transition-state theory on HSE06-D3(BJ)//r²SCAN+rVV10 gives tricarbonyl(1,3-cyclohexadiene)ruthenium adsorbed on a full inhibitor layer of butylphosphonic acid (bound by BuPO3H2 + OH* → PC4H10O3* + H2O; 0.7 per nm²) on methyl-terminated amorphous SiO2 with residual OH (2.8 Si-CH3 and 1.4 OH per nm²), a model of SiOCH (surface cell area 1.45 nm², p = 10 Pa) (remark: not checked against measurements; one patch of a glass that a learned potential made; the slab may have a lower form; with estimated vibrations) a log10(θ) at adsorption-desorption equilibrium for the intact molecule, 250 °C, reactions ignored of -7.8.